{"formula": "Ti5MoN6", "sg": "P4/mmm", "xc": "r²SCAN", "crystallographic density D_x [g/cm³]": 6.05, "decomposition energy (negative if stable) [meV atom⁻¹]": 62, "atomization energy per atom [eV/atom]": 6.46, "density of states at the Fermi energy [per eV per atom]": 0.44}